Simulation summary

NEt3 adsorbed on Si0.5Ge0.5(100)-(2×1), with one H on each dimer atom, molecular adsorption, coverage 0.82 nm⁻² by ωB97M-V//r2SCAN+rVV10 (remark: not checked against measurements; one random arrangement of the alloy) -> adsorbate binding energy Eb (more negative = stronger binding) -0.48 eV
HF on clean Mo(110), molecular adsorption, coverage 0.89 nm⁻² by vdW-DF2 (remark: the same calculation in r2SCAN+rVV10 missed its lab check; at best metastable, as a reacted form is lower in r2SCAN+rVV10) -> adsorbate binding energy Eb (more negative = stronger binding) -0.23 eV
Si2H6 on the fully Si–H terminated 4H-SiC(0001) surface, molecular adsorption, coverage 1.02 nm⁻² by RPBE-D3//r2SCAN+rVV10 (remark: not checked against measurements) -> adsorbate binding energy Eb (more negative = stronger binding) -0.24 eV
CH3CHO* on Rh(111) by rev-vdW-DF2 (remark: this method missed its lab check; some starts fell apart, so it may be short-lived) -> adsorption energy ΔE_ads (exothermic negative) -1.00 eV, formation energy E_f with respect to gaseous CH4, H2O and H2 1.55 eV
CH4 on clean anatase TiO2(101), molecular adsorption, coverage 0.86 nm⁻² by ωB97M-V//r2SCAN+rVV10 -> adsorbate binding energy Eb (more negative = stronger binding) -0.26 eV
CF on clean Co(0001), molecular adsorption, coverage 1.19 nm⁻² by RPBE (remark: the same calculation in r2SCAN+rVV10 missed its lab check) -> adsorbate binding energy Eb (more negative = stronger binding) -4.15 eV
EtSH adsorbed on α-cristobalite SiO2(101) with 2.4 OSiMe3 and 2.4 OH per nm², molecular adsorption, coverage 0.61 nm⁻² by RPA@PBEsol//r2SCAN+rVV10 (remark: not checked against measurements; one of several forms of this termination) -> adsorbate binding energy Eb (more negative = stronger binding) -0.35 eV
SiH2 adsorbed on the Ir(111)(2×2)-O surface with O in fcc hollows at 1/4 ML, molecular adsorption, coverage 0.98 nm⁻² by vdW-DF2 (remark: not checked against measurements; at best metastable, as a reacted form is lower in r2SCAN+rVV10; a bond of the surface opens) -> adsorbate binding energy Eb (more negative = stronger binding) -3.45 eV
CH3NCH2 adsorbate on TaSi2(10-12), Si-terminated by optB88-vdW//rev-vdW-DF2 (remark: the same calculation in rev-vdW-DF2 missed its lab check) -> adsorption energy ΔE_ads (exothermic negative) -1.94 eV, formation energy E_f with respect to gaseous CH4, NH3 and H2 1.11 eV
atomic O adsorbed on hydroxylated bixbyite Y2O3(111), with 3.1 bridging OH per nm², coverage 0.52 per nm² by rev-vdW-DF2//r2SCAN+rVV10 (remark: not checked against measurements; a bond of the surface opens) -> adsorbate binding energy Eb (more negative = stronger binding) -3.28 eV, E_ads (vs. ½ O2) -0.20 eV
WOF2* on W(110) by optB88-vdW//rev-vdW-DF2 (remark: the same calculation in rev-vdW-DF2 missed its lab check) -> adsorption energy ΔE_ads (exothermic negative) -4.61 eV, formation energy taking W(s), HF(g), H2O(g) and H2(g) as the reference states -3.49 eV
H2 adsorbed on Si-terminated CoSi2(111) precovered with 2.0 Co(Cp) per nm², 1.49 nm² of surface per periodic cell by RPBE//rev-vdW-DF2 (remark: the same calculation in rev-vdW-DF2 missed its lab check on clean surfaces) -> adsorption energy ΔE_ads (exothermic negative) 0.02 eV
CF2 on the 2×1 reconstructed Si(100) surface terminated by one H per dimer atom, molecular adsorption, coverage 0.85 nm⁻² by RPA@PBEsol//r2SCAN+rVV10 (remark: not checked against measurements; at best metastable, as a reacted form is lower in r2SCAN+rVV10) -> adsorbate binding energy Eb (more negative = stronger binding) -0.07 eV
TaCl5 on the TiN(111) surface passivated by a complete layer of NH where the next N layer would be, molecular adsorption, coverage 1.08 nm⁻² by rev-vdW-DF2 (remark: not checked against measurements; an idealized termination) -> adsorbate binding energy Eb (more negative = stronger binding) -0.90 eV
RuOF on B-precovered Ru(0001) (23.6 B/nm²), 1.02 nm² of surface per periodic cell by RPBE//rev-vdW-DF2 (remark: the same calculation in rev-vdW-DF2 missed its lab check on clean surfaces; a pose with a barely broken bond is lower; an adsorbed state may be short-lived; the layer has a lower arrangement that the search missed; the search may have missed a lower arrangement of the layer) -> adsorption energy ΔE_ads (exothermic negative) -5.36 eV, adsorption energy penalty vs. the clean surface (positive = weaker binding) -1.42 eV
SiMe3(NMe2) adsorbed on AlN(0001), with NH2 on three in four of the top Al atoms and NH3 on the rest, molecular adsorption, coverage 1.00 nm⁻² by HSE06-D3//r2SCAN+rVV10 (remark: not checked against measurements; the slab has an unscreened polarization field) -> adsorbate binding energy Eb (more negative = stronger binding) -0.64 eV
MoO2Cl2/β-Mo2N(001) (mixed Mo/N termination) by r2SCAN+rVV10//rev-vdW-DF2 (remark: the same calculation in rev-vdW-DF2 missed its lab check) -> adsorption energy ΔE_ads (exothermic negative) -6.04 eV, formation energy taking Mo(s), HCl(g), H2O(g) and H2(g) as the reference states -6.36 eV
SiCl2F2(ads) on PtSi(011) (b < a < c setting) with outermost Si layer by rev-vdW-DF2 (remark: this method missed its lab check) -> adsorption energy ΔE_ads (exothermic negative) -0.33 eV, formation energy ΔEf with respect to gaseous HF, SiH4, HCl and H2 -4.46 eV
ZrCl4 on clean monoclinic HfO2(001), molecular adsorption, coverage 0.95 nm⁻² by rev-vdW-DF2//r2SCAN+rVV10 (remark: not checked against measurements; partly dissociated, with a bond stretched by over 18%; the surface is metastable, as it has a lower form; a bond of the surface opens) -> adsorbate binding energy Eb (more negative = stronger binding) -3.67 eV
SiMe3(OMe) adsorbed on bare C54-TiSi2(001), molecular adsorption, coverage 0.64 nm⁻² by r2SCAN+rVV10 (remark: not checked against measurements; the thin slab distorts; the surface is metastable, as it has a lower form; at best metastable, as a reacted form is lower in r2SCAN+rVV10; a bond of the surface opens) -> adsorbate binding energy Eb (more negative = stronger binding) -1.18 eV
aniline adsorbed on hydroxylated wurtzite ZnO(0001), with 5.6 bridging OH per nm², molecular adsorption, coverage 0.92 nm⁻² by RPBE-D3//r2SCAN+rVV10 (remark: not checked against measurements; the slab has an unscreened polarization field; a bond of the surface opens) -> adsorbate binding energy Eb (more negative = stronger binding) -1.69 eV
EtI adsorbed on hydroxylated α-Al2O3(0001), with 15.3 bridging OH per nm², coverage 0.73 per nm², intact by HSE06-D3//r2SCAN+rVV10 (remark: not checked against measurements) -> adsorbate binding energy Eb (more negative = stronger binding) -0.63 eV
cyclo[CH2CH2CH2CH2CH2CH2CHCH] adsorbate on the Al-terminated θ-CuAl2(001) facet by RPBE//rev-vdW-DF2 (remark: the same calculation in rev-vdW-DF2 missed its lab check) -> adsorption energy ΔE_ads (exothermic negative) -0.19 eV, formation energy ΔEf with respect to gaseous CH4 and H2 7.87 eV
NO/IrAl(110) with mixed Al/Ir termination by rev-vdW-DF2 (remark: this method missed its lab check) -> adsorption energy ΔE_ads (exothermic negative) -2.01 eV, formation energy E_f with respect to gaseous NH3, H2O and H2 2.21 eV